Computed values

Calculations on an antipolar o-Hf<sub>0.5</sub>Zr<sub>0.5</sub>O<sub>2</sub> (001) film (Pbca, freestanding, 6 cation layers thick) (indexed with a = 10.0 Å, b = 5.2 Å, c = 5.1 Å, alternating Hf/Zr planes, +1.5% in-plane biaxial strain, unpassivated) with r2SCAN+rVV10 (remark: not checked against measurements; the k-mesh can miss a band edge) yield a VBM depth below the mean vacuum level of the two faces of 8.07 eV, a χ (mean of both faces) of 3.95 eV and a calculated band-gap energy (counting any surface states) of 4.1 eV.